Calculated properties

| compound | space group | method | result |
|---|---|---|---|
| AlSrSiN$_{3}$ | P2$_{1}$ | r2SCAN shifted to the HSE06 gap | refractive index for 589 nm light polarised at an angle of 55° to the a-axis 2.09; n (E ∥ b, λ = 589 nm) 2.12; index of refraction at 589 nm for light polarized 26° from the c-axis 2.16 |
| PdTiSe₂ | No. 12 | r2SCAN+rVV10 shifted to the HSE06 gap | index of refraction at 589 nm for light polarized 26° from the c-axis 3.73; n (E ∥ b, λ = 589 nm) 3.39; refractive index for 589 nm light polarised at an angle of 21° to the a-axis 3.47 |
| C$_{4}$H$_{12}$AgNSe$_{5}$ | Cc | r2SCAN+rVV10 shifted to the HSE06 gap | RI at 589 nm (almost normal to the bc plane) 2.23; n (E ∥ b, λ = 589 nm) 2.25; index of refraction at 589 nm for light polarized 6° from the c-axis 2.91 |
| IrSi3As2 | P1 | r2SCAN shifted to the HSE06 gap | index of refraction at 589 nm for light polarized 33° from the c-axis 4.49; 589 nm refractive index along an indicatrix axis inclined at 32° to b 4.44; refractive index for 589 nm light polarised at an angle of 45° to the a-axis 4.53 |
| Na2HgNiF7 | Imma | r2SCAN+U shifted to the HSE06 gap | a-axis refractive index at 589 nm 1.54; n (E ∥ b, λ = 589 nm) 1.64; RI at 589 nm (along c) 1.64 |
| ScInF₄ | No. 15 | r2SCAN shifted to the HSE06 gap | refractive index along a* (λ = 589 nm) 1.78; n (E ∥ b, λ = 589 nm) 1.81; RI at 589 nm (along c) 1.89 |
| Ag$_{2}$CeTl$_{2}$S$_{4}$ | C2/m | r2SCAN+rVV10 shifted to the HSE06 gap | n (E ∥ b, λ = 589 nm) 3.22; index of refraction at 589 nm for light polarized 7° from the c-axis 3.23; RI at 589 nm (almost normal to the bc plane) 3.57 |
| NaCaAsO4 | Pnma | r2SCAN shifted to the HSE06 gap | a-axis refractive index at 589 nm 1.66; n (E ∥ b, λ = 589 nm) 1.64; RI at 589 nm (along c) 1.67 |